Computed values

r²SCAN with hybrid band edges predicts that 4H-SiC covered by Al0.5Si0.5N1.17 (remark: a learned potential made the glass; this method failed a lab check: barrier for electrons) has a conduction band offset Ec(Al0.5Si0.5N1.17) − Ec(4H-SiC) of 1.14 eV.
r²SCAN+rVV10 with HSE06 band edges gives monolayer PdSe2 on TiS2 (remark: this method failed a lab check: a barrier's change between two contacts, against spectra) an n-SBH of 1.76 eV and a p-SBH of 0.484 eV.
r²SCAN+rVV10 with HSE06 band edges gives a W(110)/ZrO2(001) (tetragonal zirconia type) stack an n-SBH of 1.59 eV.
r²SCAN+rVV10 with HSE06 band edges predicts that a fcc Ag(100)/cubic NaBr(100) Schottky contact (remark: this method failed a lab check: a barrier's change between two metals on one substrate) has an n-SBH of 1.93 eV and a p-SBH of 3.40 eV.
r²SCAN with hybrid band edges gives 4H-SiC covered by Al0.8Hf0.2O1.6 (remark: a learned potential made the glass; this method failed a lab check: barrier for electrons) a conduction band offset Ec(Al0.8Hf0.2O1.6) − Ec(4H-SiC) of 1.22 eV.
r²SCAN+rVV10 with HSE06 band edges predicts that a trigonal Ti2O(0001)/zinc-blende AlSb(110) Schottky contact, coincidence cell 3 (remark: this method failed a lab check: a barrier's change between two metals on one substrate) has an n-SBH of 0.768 eV and a p-SBH of 0.786 eV.
r²SCAN+rVV10 with HSE06 band edges gives a cubic TiN(100)/monoclinic Lu2SiO5(20-1) Schottky contact (remark: this method failed a lab check: a barrier's change between two metals on one substrate) an n-SBH of 1.79 eV and a p-SBH of 4.72 eV.
r²SCAN with HSE06 band edges gives the ZrSi2/CdSe(10-10) contact (remark: this method failed a lab check: a barrier's change between two contacts on one III–V crystal; this method failed a lab check: a barrier's change between two nitrides or other such compounds on Si or Ge) an n-SBH of -0.236 eV and a p-SBH of 1.65 eV.
r²SCAN with HSE06 band edges predicts that VGe2 on Si(001) has an n-SBH of 0.505 eV and a p-SBH of 0.614 eV.
r²SCAN+rVV10 with HSE06 band edges gives an Y(0001)/β-YF3-type YF3(001) stack an n-SBH of 2.66 eV.
r²SCAN+rVV10 with HSE06 band edges predicts that Fm-3m Au(111) on F-43m BeTe(111)A, fit 4 (remark: this method failed a lab check: a barrier's change between two metals on one substrate) has an n-SBH of 1.83 eV and a p-SBH of 0.558 eV.
r²SCAN+rVV10 with HSE06 band edges predicts that Pnma TiSi(110) on Fm-3m K2S(110) (remark: this method failed a lab check: a barrier's change between two metals on one substrate) has an n-SBH of 0.788 eV and a p-SBH of 2.57 eV.
r²SCAN+rVV10 with HSE06 band edges gives a fluorite-type PrH2(111)/hexagonal AlN(10-10) Schottky contact (remark: this method failed a lab check: a barrier's change between two metals on one substrate; 4f levels left out) an n-SBH of 2.41 eV and a p-SBH of 3.23 eV.
r²SCAN+rVV10 with HSE06 band edges gives an orthorhombic Ir2Si(010)/cubic ZnS(110) Schottky contact (remark: this method failed a lab check: a barrier's change between two metals on one substrate) an n-SBH of 1.80 eV and a p-SBH of 1.60 eV.
r²SCAN+rVV10 with HSE06 band edges gives a fcc Al(111)/orthorhombic Si2CN4(100) Schottky contact (remark: this method failed a lab check: a barrier's change between two metals on one substrate) an n-SBH of 2.83 eV and a p-SBH of 2.94 eV.
r²SCAN with HSE06 band edges predicts that the YSi/Si(111) contact has an n-SBH of 0.441 eV and a p-SBH of 0.678 eV.